Calculated properties

Cs2NiBr5 (I4mm) was studied in r²SCAN, where its effective mass of electrons equals 2.25 mₑ.
AuVHf₂ (P4/mmm) (on the lattice of Ti2VAu) was studied in r²SCAN, where its mean distance to the closest neighbouring atom equals 2.710 Å and its average nearest-neighbor distance at the 14-coordinate Hf site equals 2.921 Å.
InCd₂KTe₂Se₂ (Fmm2) was studied in LDA, where its effective mass of electrons equals 0.10 mₑ.
Within HSE12s, Sr2CdBi2 (Cmc21) is found to have a calculated bandgap of 0.50 eV.
Within HSE06, SnCdCuAgSe₄ (I4̄) is found to have a hole effective mass m_h* harmonically averaged over directions of 0.207 mₑ.
Within WC, Rh₃ScY₂ (P4/mmm) (remark: doubtful: it includes the strain energy of another functional's geometry) is found to have an E_form of -0.87 eV/atom.
Within r²SCAN, NiFeZr₄ (P4/mmm) is found to have a crystal density of 7.158 g/cm³, a mean distance to the closest neighbouring atom of 2.785 Å, a cell parameter a of 3.245 Å, a cell length c of 10.56 Å and an average nearest-neighbor distance at the 14-coordinate Zr site of 3.106 Å.
SnAl₃Ru₄ (Im3̄m) was studied in PET-OMAD-S (machine-learned potential), where its polycrystalline transverse sound velocity equals 3.374 km/s and its θ_D from elastic constants equals 465.1 K.